reaction Ru(hfac)2(CO)2* + O* → Ru(CF3C(O)CC(CF3)O)(hfac)(CO)2* + OH* on Ru(0001), hfac: hexafluoroacetylacetonate / harmonic transition-state theory on RPBE//rev-vdW-DF2 / log10 of the forward reaction rate per site in s⁻¹ at unit coverages and 200 °C: -2.3 / log10 of the forward reaction rate per site in s⁻¹ at unit coverages and 300 °C: 0.5 / log10 of the forward reaction rate per site in s⁻¹ at unit coverages and 400 °C: 2.6 / log10 of the site-normalized backward rate constant in s⁻¹ at unit coverages, 300 °C: -1.8